DFT results

According to PBEsol, HgF2 (Fm-3m) (remark: doubtful) has a reciprocal of the direction-averaged inverse hole effective mass of 2.415 m_e.
At the PBEsol level, B3P2Sb (Imm2) shows a reciprocal of the direction-averaged inverse hole effective mass of 0.281 m_e.